We ran r2SCAN+rVV10 with HSE06 band edges on P_Te in 2H-molybdenum(IV) telluride (#194) (remark: a further charge may be stable; this method missed its lab check) and found that its highest stable defect charge state is 0.00 e and its minimum stable charge state is -1 e.

We ran DLPNO-CCSD(T)/CBS//B3LYP-D4 plus ωB97M-V/SMD solvation on the aqueous cleavage of the Si-Si bond of SiH2(OH)-SiH2CH3 (a cluster model of carbon-doped silicon) by HF (3 additional explicit H₂O, etchant at 1 mol L⁻¹, associative reaction path) (remark: this method missed its lab check; the change with temperature is unreliable) and found that its log10(k_Eyring/s⁻¹) per bond at 80 °C with 1 mol/L etchant is -5.5.

We ran RPBE on r2SCAN+rVV10 geometries on one Bi atom on free-standing single-layer 1T-PtSe2 with one Pt atom removed (remark: the same calculation in r2SCAN+rVV10 missed its lab check; a much deeper state that heals the lattice may be missing) and found that its adsorption energy at the most stable site, relative to the isolated atom (positive = bound) is 2.33 eV and its most favorable site energy, adatom on the perfect sheet as reference is -2.12 eV.

We ran DFT-r2SCAN on a Zn atom (bonded to 4 O at 1.99 to 2.06 Å) in amorphous In-Ga-Zn oxide (In:Ga:Zn = 3:1:2) (defect-free, quenched sample 5) (remark: such values missed their lab check; a learned potential made the glass; the sign means little, as η is near 1) and found that its ⁶⁷Zn NMR quadrupolar coupling parameter C_Q is 16.8 MHz and its quadrupolar asymmetry parameter ηQ is 0.92.

We ran CCSD(T)//ωB97X-D3(BJ) on dissociative electron attachment to gas-phase HfF(OH)3 yielding Hf(OH)3⁻ + F (remark: not checked against measurements) and found that its thermochemical reaction threshold ΔE(0 K) is 6.39 eV.

We ran r2SCAN-D4/SMD//B3LYP-D4 with no outer waters on the aqueous conversion of [HfCl2(OH)3(H2O)]⁻ (octahedral, singlet) to [HfCl2(OH)3(H2O)2]⁻ (pentagonal bipyramidal, singlet) (balanced by liquid water) (remark: not checked against measurements) and found that its ΔG° at 25 °C is 30.2 kJ/mol.

We ran DFT-HSE06 on polar o-Hf0.5Zr0.5O2 co-doped with cation-site V (6.25%) and anion-site N (3.12%) (fully relaxed Hf15Zr15V2O62N2 supercell, one special quasi-random structure) (remark: not checked against measurements) and found that its isotropic aggregate bulk modulus, (KV + KR)/2 is 185 GPa and its modulus of rigidity (Hill average) is 100 GPa.

When an F atom (in C4F5; bonded to C; F-C 1.37 Å; one of 4 alike) of reacted hexafluorobutadiene (split into F (on Ir) and C4F5 (on Ir and O)) on Ir(111), with a quarter layer of O in fcc hollows (2×2) (coverage 0.98 per nm²) is calculated with r2SCAN ΔSCF on r2SCAN+rVV10 geometries (remark: not checked against measurements; other products may be lower), the F 1s binding energy shift relative to F bonded to C in gas-phase C4F6 (1.35 Å from its heavy neighbor), with the adsorbate-free surface's work function added is -2.86 eV, the initial-state part of the F 1s shift (relative to F bonded to C in gaseous C4F6, 1.35 Å from its heavy neighbour, after adding the adsorbate-free surface's work function) is -0.25 eV and the final-state (screening) part of the F 1s shift (relative to F bonded to C in gaseous C4F6, 1.35 Å from its heavy neighbour, after adding the adsorbate-free surface's work function) is -2.61 eV.

We ran a collision-limit estimate on CCSD(T)//PBE0-D3(BJ) on the gas-phase reaction [La(NHMe)3]2 → 2 La(NHMe)3 (remark: not checked against measurements) and found that its common logarithm of an upper bound on the high-pressure-limit rate constant in s⁻¹ at 200 °C is -5.3, its common logarithm of an upper bound on the high-pressure-limit rate constant in s⁻¹ at 300 °C is -1.2 and its common logarithm of an upper bound on the high-pressure-limit rate constant in s⁻¹ at 400 °C is 1.7.

We ran DFT-r2SCAN on an O atom (bonded to 2 In, 1 Ga and 1 Zn; 3.04 Å from the defect) at an O vacancy holding one H (charge -1; as H on metal; the missing O was bonded to 1 In, 1 Ga and 2 Zn; nearest metals Zn at 1.9 Å, Ga at 1.9 Å, In at 2.3 Å, Zn at 2.4 Å and Ga at 3.5 Å) in amorphous InGaZnO4 of low density (5.53 g/cm³) (remark: not checked against measurements; a learned potential made the glass; it may ionize in a larger cell; metals trap two of the electrons, and in HSE06 such forms are almost never as stable as charge +1; without the cell's charged background, about 0.2 eV higher per unit of positive charge; with the core hole its sign may differ) and found that its ΔEB(O 1s, initial state) with respect to the pristine-film O average is -0.22 eV and its O 1s binding energy shift without final-state effects, relative to the same atom in the absence of the defect is -0.40 eV.

We ran DFT-HSE06 on O vacancy near the amorphous Al2O3/amorphous SiO2 interface (distance to interface 1 = 3.7 Å, in a-Al2O3, Al coordination number 3) (remark: one site in one model) and found that its total spin magnetization in charge state +1 is 1 μB, its shortest Al–Al internuclear distance across the vacancy with defect charge q = +1 is 3.13 angstrom and its maximum Hirshfeld spin moment on a single atom (Al), charge state +1 is 0.24 μB.

We ran r2SCAN+rVV10 on As-doped wurtzite GaN (8.33% anion substitution) (relaxed lattice, Ga48N44As4 simulation cell) and found that its crystal volume per cation-sublattice site is 24.04 Å3, its c/a ratio is 1.629 and its mean dimensionless internal parameter, u is 0.3766.

When gaseous AsMe2 (name: dimethylarsenic) is calculated with ωB97X-D3(BJ), the vibrational zero-point energy is 1.994 eV.

When an adlayer of NiCp on Al/Ni-terminated NiAl(110) (0.94 nm² cell) is calculated with RPBE//rev-vdW-DF2 (remark: not checked against measurements), the integral formation energy per adsorbate at 1.1 nm⁻², Ni(s)/CH4(g)/H2(g) references is 6.16 eV, the integral formation energy per adsorbate at 2.1 nm⁻², Ni(s)/CH4(g)/H2(g) references is 6.30 eV, the integral formation energy per adsorbate at 3.2 nm⁻², Ni(s)/CH4(g)/H2(g) references is 6.62 eV and the integral formation energy per adsorbate at 4.3 nm⁻², Ni(s)/CH4(g)/H2(g) references is 7.16 eV.

We ran optB86b-vdW on AbA/BaB/AcA/BaB/AbA-stacked 5-layer WS2 (stacking listed bottom to top, anions in uppercase) (remark: not checked against measurements) and found that its change in average atomic-site electrostatic potential from layer 1 to layer 2 (numbered from the bottom up) is 7.3 mV, its change in average atomic-site electrostatic potential from layer 2 to layer 3 (numbered from the bottom up) is -56.0 mV, its change in average atomic-site electrostatic potential from layer 3 to layer 4 (numbered from the bottom up) is 56.0 mV and its change in average atomic-site electrostatic potential from layer 4 to layer 5 (numbered from the bottom up) is -7.3 mV.

We ran binary-encounter-Bethe (BEB) theory on Hartree-Fock orbitals with an ωB97M-V threshold on gaseous CFCl2 (name: dichlorofluoromethyl radical) (remark: not checked against measurements) and found that its total ionisation cross section σ_ion for 10 eV electrons is 0.0611 Å², its total ionisation cross section σ_ion for 12 eV electrons is 0.204 Å², its total ionisation cross section σ_ion for 15 eV electrons is 0.748 Å², its total ionisation cross section σ_ion for 20 eV electrons is 2.36 Å², its total ionisation cross section σ_ion for 30 eV electrons is 5.01 Å² and its total ionisation cross section σ_ion for 50 eV electrons is 7.48 Å².